First-principles data

Crystal; Method; Work of separation [J/m²]; Shortest distance across [Å]; Interface dipole [eV]
Fm-3m LiBr(110) on Cmce BaSiN2(010), fit 2; r2SCAN+rVV10; 0.520; 2.24; 2.63